Computed values

* BiSF in P3m1, atomically thin sheet, 3-layer slab: HSE12 computed band gap 1.0 eV
* Ca2MgZn4Al3 in C222, point defect Ni_Al (5-fold site), 1 of 9 replaced: DFT (PBEsol) lattice constant a 5.931 Å, lattice constant b 5.947 Å, lattice constant c 11.03 Å, mean distance from the doped site to its 5 nearest neighbours 2.399 Å, change in volume per atom -1.063 %
* CdCN2 in R-3m, point defect Mn_Cd, 1 of 13 replaced: DFT (PBEsol) net spin moment of the cell 5 μB, largest spin moment on one atom 4.233 μB
* FePd9Sn2 in P4/mmm: DFT-LDA density of states within about 0.4 eV of the Fermi level 0.732 states/eV per atom, spin polarisation near the Fermi level -20.32 %, largest spin moment on one atom 3.249 μB
* ordered In0.25Al0.75P0.5Sb0.5 in R3m, point defect Sn_Sb (next to 4 Al), 1 of 8 replaced: DFT-LDA (remark: doubtful: the moment doesn't fit the electron count, so bands are partly filled on this k-mesh) computed gap between filled and empty levels 0.000 eV
* Mg2TiSiN4 in Pmn21, point defect P_N (site 1 of 3), 1 of 16 replaced: SCAN (remark: doubtful: it includes the strain energy of another functional's geometry) substitution energy 3.6 eV
* MoPt3Ni3 in P63/m, (0001) surface, film thickness 10.7 Å: HSE12s (remark: doubtful: it includes the strain energy of another functional's geometry) surface energy 1.9 J/m²
* Sc3Ru2Au in P4/mmm, (101) surface, 12.3 Å film: optB88-vdW work function 3.7 eV